Computed values

HSE06 gives substitutional boron on the silicon site neighboring the hydrogen interstitial in α-quartz silicon(IV) oxide [P3_221] (in its lowest form at each charge) (remark: the supercell may bias an open shell's anisotropy; a charge isn't stable at this strain; not checked against measurements) an ε(+1/0) − E_VBM at +2% biaxial (001) strain of -0.011 eV. HSE06 gives substitutional chromium on the silicon site in 4H-carborundum [P6_3mc] (in its lowest form at each charge) (remark: its two charges lie on unlike sites or axes; a charge isn't stable at this strain; not checked against measurements) an ε(+1/0) − E_VBM at +2% biaxial (001) strain of -0.149 eV and a CTL (+1/0) from the valence band edge at +1% strain, [100] uniaxial loading, most favourable orientation of -0.006 eV. HSE06 gives substitutional oxygen on the nitrogen site neighboring the oxygen interstitial in beta-trisilicon tetranitride (in its lowest form at each charge) (remark: the supercell may bias an open shell's anisotropy; it may have changed its form; not checked against measurements) an ε(0/-1) − E_VBM at +2% biaxial (001) strain of 1.190 eV. HSE06 gives substitutional silicon on the aluminum site in w-aluminium nitride (in its lowest form at each charge) (remark: a charge isn't stable at this strain; not checked against measurements) an ε(+1/-1) − E_VBM at +2% biaxial (001) strain of 5.231 eV.